First-principles data

DFT (r2SCAN) predicts that V_{Ca}× in Ca₂ScRh₇P₃ (I4̄m2, No. 119) (26-atom cell) has a mean outward shift of the defect site's first shell of neighbours of -0.024 Å and a largest shift of a host atom of 0.059 Å. vdW-DF2 predicts that Cd_{Al} in Ba₃AlO₅ (I4/mcm, No. 140) (1 in 8) has a density of states within about 0.4 eV of the Fermi level of 0.978 states/eV per atom. rMS-RPBEl predicts that CrSeBr (P3m1, No. 156) has a calculated band gap of 1.25 eV. WC predicts that a (101)-oriented surface of V₄SiSb₂ (I4/mcm, No. 140) (10.5 Å film) (remark: doubtful: it includes the strain energy of another functional's geometry) has a surface energy of 1.78 J/m². GAM predicts that the (10-10) surface of Pd5Ni (R32) (5.4 Å film) has a density of states within about 0.2 eV of the Fermi level of 1.826 states/eV per atom, a spin polarisation near the Fermi level of -76.75 % and a largest spin moment on one atom of 1.058 μB. DFT (PBEsol) predicts that a (100)-oriented surface of MgNiSn₂ (Cmmm, No. 65) (9.2 Å film) has a surface energy of 0.87 J/m². rigid-ion Morse (force field) predicts that ordered Ba₀.₅Ca₀.₅O (P4/mmm, No. 123) has a volume of 17.5 Å³ per atom. HISS gives a (112̄0)-oriented surface of BaTaRhO₆ (P312, No. 149) (7.9 Å film) a largest spin moment on one atom of 0.417 μB.